{"compound": "Ga3AlIn2N6", "space_group": "P31m", "method": "PET-OMat-S (machine-learned potential)", "mean atomic volume [A^3/atom]": 13}
{"compound": "ordered Mg0.8Zn0.2Se", "space_group": "I4/m", "method": "PBEsol+U", "mean atomic volume [A^3/atom]": 20}
{"compound": "ordered Ba0.75Ca0.25Br2", "space_group": "Pm-3m", "method": "LDA", "average high-frequency dielectric constant": 3.409, "polarization-averaged long-wavelength refractive index": 1.846, "birefringence (ne − no)": 0.000}
{"compound": "Mn3Si (trimanganese silicide)", "space_group": "Pm-3m", "system": "in the Ni3Si lattice", "method": "PBE", "remark": "doubtful", "average electron speed at the Fermi level [10⁵ m/s]": 2.128}